one-shot HSE06 on r²SCAN+rVV10 orbitals and geometries gives a free-standing (101) film of 6 cation layers cut from tetragonal (P42/nmc) HfO2 (indexed on a 3.6 × 3.6 × 5.2 Å cell, bare, doped with 2 Nd for Hf and 1 O vacancy per 45 Å² cell, dopants in the middle layers) (remark: not checked against measurements; includes the doped film's leaving its phase) a solution energy (taking up hexagonal Nd2O3 and giving off monoclinic HfO2) of -0.858 eV per Nd.